* alpha-BrNTi, isolated sheet, 2L: PBEsol ionization energy 6.37 eV
* ordered ZnSe$_{0.4}$Te$_{0.6}$ (11$\bar{2}$0) (space group #160), 6.3 Å thick: PBEsol calculated direct band gap 1.808 eV
* HfZrS3Se (space group P3m1), P substituting for S (site 1 of 3), 1 in 12: PBE calculated energy gap between occupied and unoccupied states 0.000 eV
* Bi$_2$O$_2$Se (101) (space group #139), 11.1 Å thick: PBE+D3(BJ) E$_{vac}$ − E$_{CBM}$ 3.27 eV
* GeNiPtSi (space group #31): SevenNet-l3i5 (machine-learned potential) ΔH$_f$ -0.52 eV per atom
* zinc-blende Si$_{0.5}$Ge$_{0.5}$ (110) (space group #216), 7.9-Å-thick slab passivated with hydrogen: HSE06 E$_{vac}$ − E$_{CBM}$ 3.09 eV
* ordered Ga$_{0.625}$Al$_{0.375}$As (space group #156), neutral gallium vacancy defect (site 4 of 5), supercell size: 48 atoms: PBE (remark: doubtful: the moment doesn't fit the electron count, so bands are partly filled on this k-mesh) total spin magnetic moment of the cell 0.547 μB, largest on-site spin moment 0.053 μB
* Li$_2$O$_5$Si$_2$ (space group #37): LDA calculated E$_g$ 5.22 eV